Computed values

| Compound | System | Theory | Remark | Result |
|---|---|---|---|---|
| bare TiN(100) slab | reaction [C6H6N]* + MoOCl4 → Cl* + [C6H6N]MoOCl3 at a full inhibitor layer of aniline (bound by aniline → C6H6N* + ½ H2; 4.5 per nm²), 1.78 nm² supercell, gas pressure 10 Pa | transition-state theory on optB88-vdW//r²SCAN+rVV10 | not checked against measurements; an unconfirmed saddle; its electronic state is in doubt; other bonds change too; the adsorbed precursor is ionized, so this holds only at about one per cell; with estimated vibrations | Arrhenius activation energy of the reaction from the adsorbed state (400 °C) 0.97 eV; log10 of the rate constant of the reaction from the adsorbed state in s⁻¹ (400 °C) 3.6 |
| amorphous Si3N4 with 4.3 NH2 and 4.3 NH per nm² | reaction Mo(cht)(CO)3 → Mo(cht)(CO)2* + CO (Mo(cht)(CO)3 = tricarbonyl(cycloheptatriene)molybdenum), 1.16 nm² cell, gas at 10 Pa | transition-state theory on r²SCAN+rVV10 | this method missed its lab check on sticking probabilities; its edge-sharing tetrahedra may be unusually reactive; one patch of a glass that a learned potential made; the slab has a lower form | Arrhenius activation energy of the reaction from the adsorbed state (250 °C) 1.48 eV; log10 of the prefactor of the reaction from the adsorbed state in s⁻¹ (250 °C) 12.2; log10 of the rate constant of the reaction from the adsorbed state in s⁻¹ (250 °C) -2.0; log10 of the reverse rate constant in s⁻¹ (250 °C) 5.5; log10 of the reaction probability per collision (250 °C) -12.0 |
| amorphous SiO2 with 4.1 OH per nm² | reaction O-H* + Ru(EtCp)(NC4H4) → O-Ru(EtCp)* + pyrrole (Ru(EtCp)(NC4H4) = (ethylcyclopentadienyl)(pyrrolyl)ruthenium), 1.45 nm² cell, gas at 10 Pa | transition-state theory on HSE06-D3(BJ)//r²SCAN+rVV10 | r2SCAN+rVV10 missed its lab check on sticking probabilities; a lower path may exist; one patch of a glass that a learned potential made; the slab has a lower form | Arrhenius activation energy of the reaction from the adsorbed state (250 °C) 1.21 eV; log10 of the rate constant of the reaction from the adsorbed state in s⁻¹ (250 °C) 1.0; log10 of the reverse rate constant in s⁻¹ (250 °C) 9.9; log10 of the reaction probability per collision (250 °C) -5.1 |
| clean ruthenium (0001) surface | reaction HfCp2Me2 → C12H15Hf* + H* (by C-H scission; HfCp2Me2 = bis(cyclopentadienyl)dimethylhafnium) at a full inhibitor layer of pyridine (bound by pyridine → pyridine*; 2.5 per nm²), 1.57 nm² supercell, gas pressure 10 Pa | transition-state theory on r²SCAN+rVV10 | not checked against measurements; the inhibitors move aside, over an unknown barrier; with estimated vibrations | Arrhenius activation energy of the reaction from the adsorbed state (250 °C) 1.39 eV; log10 of the prefactor of the reaction from the adsorbed state in s⁻¹ (250 °C) 10.6; log10 of the rate constant of the reaction from the adsorbed state in s⁻¹ (250 °C) -2.9; log10 of the reverse rate constant in s⁻¹ (250 °C) -0.8; log10 of the reaction probability per collision (250 °C) -13.9 |
| a-Al₂O₃ (7.2 OH/nm²) | reaction O-H* + MoO2Br2 → O-MoO2Br* + HBr at a full inhibitor layer of (dimethylamino)trimethylsilane (bound by SiMe3(NMe2) + H* → SiC3H9* + C2H7N; 2.7 per nm²), less one molecule per cell,, 1.11 nm² supercell, gas pressure 10 Pa | transition-state theory on HSE06-D3(BJ)//r²SCAN+rVV10 | not checked against measurements; one patch of a glass that a learned potential made; the slab has a lower form; with estimated vibrations | Arrhenius activation energy of the reaction from the adsorbed state (400 °C) 0.68 eV; log10 of the rate constant of the reaction from the adsorbed state in s⁻¹ (400 °C) 8.1; log10 of the reverse rate constant in s⁻¹ (400 °C) 12.2; Arrhenius activation energy of desorption of the gaseous product (400 °C) 0.36 eV; log10 of the rate constant of desorption of the gaseous product in s⁻¹ (400 °C) 12.1; log10 of the reaction probability per collision (400 °C) 0.0 |
| a-HfO₂ (6.7 OH/nm²) | reaction O-H* + Hf(NMe2)4 → O-Hf(NMe2)3* + HNMe2 (Hf(NMe2)4 = tetrakis(dimethylamido)hafnium) at a full inhibitor layer of CF3COOH (bound by CF3COOH + OH* → C2O2F3* + H2O; 4.2 per nm²), less one molecule per cell,, 1.19 nm² supercell, gas pressure 10 Pa | transition-state theory on HSE06-D3(BJ)//r²SCAN+rVV10 | not checked against measurements; from a constrained structure, not a true saddle; one patch of a glass that a learned potential made; with estimated vibrations | Arrhenius activation energy of the reaction from the adsorbed state (250 °C) 0.75 eV; log10 of the rate constant of the reaction from the adsorbed state in s⁻¹ (250 °C) 2.7; log10 of the reverse rate constant in s⁻¹ (250 °C) 10.2; log10 of the reaction probability per collision (250 °C) -9.1 |
| clean tungsten (110) surface | reaction [C4H10O3P]H* + Hf(OtBu)4 → [C4H10O3P]Hf(OtBu)3* + tBuOH (Hf(OtBu)4 = tetrakis(tert-butoxo)hafnium) at a full inhibitor layer of butylphosphonic acid (bound by BuPO3H2 → PC4H10O3* + ½ H2; 5.4 per nm²), 1.48 nm² supercell, gas pressure 10 Pa | transition-state theory on r²SCAN+rVV10 | not checked against measurements; a lower path may exist; from a constrained structure, not a true saddle; with estimated vibrations | Arrhenius activation energy of the reaction from the adsorbed state (250 °C) 5.83 eV; log10 of the prefactor of the reaction from the adsorbed state in s⁻¹ (250 °C) 9.7; log10 of the rate constant of the reaction from the adsorbed state in s⁻¹ (250 °C) -46.4; log10 of the reaction probability per collision (250 °C) -59.9 |
| clean molybdenum (110) surface | reaction Ru(chd)(CO)3 → Ru(chd)(CO)2* + CO* (Ru(chd)(CO)3 = tricarbonyl(1,3-cyclohexadiene)ruthenium), 1.12 nm² supercell, gas pressure 10 Pa | transition-state theory on optB88-vdW//r²SCAN+rVV10 | r2SCAN+rVV10 missed its lab check on sticking probabilities | Arrhenius activation energy of the reaction from the adsorbed state (250 °C) 0.36 eV; log10 of the rate constant of the reaction from the adsorbed state in s⁻¹ (250 °C) 9.6; log10 of the reverse rate constant in s⁻¹ (250 °C) 8.1; log10 of the forward rate per site in s⁻¹, ignoring the reverse reaction (250 °C) 4.2 |
| bare Cu(111) | reaction HfCl4 → HfCl3* + Cl*, 0.88 nm² cell, gas at 10 Pa | transition-state theory on rev-vdW-DF2//r²SCAN+rVV10 | this method missed its lab check on sticking probabilities | Arrhenius activation energy of the reaction from the adsorbed state (250 °C) 0.08 eV; log10 of the rate constant of the reaction from the adsorbed state in s⁻¹ (250 °C) 12.0; log10 of the reverse rate constant in s⁻¹ (250 °C) 11.6; log10 of the forward rate per site in s⁻¹, ignoring the reverse reaction (250 °C) 4.1 |